Simulation summary

HSE06 gives WV3Si3Ge in Pm an electronic density of states near the Fermi level (within about 0.2 eV) of 0.451 states/eV per atom.

HISS predicts that Cu2In in Cmcm has an electronic density of states near the Fermi level (within about 0.2 eV) of 0.225 states/eV per atom.

WC predicts that BaLaAgO4 in I4mm has an electronic density of states near the Fermi level (within about 0.2 eV) of 0.255 states/eV per atom.

HSE06 gives Ta4CN in C2/m an electronic density of states near the Fermi level (within about 0.2 eV) of 0.343 states/eV per atom.